r2SCAN, from the optical spectrum run on intermetallic LuMgPd2 [R-3m, No. 166] finished: Drude plasma frequency = 5.92 eV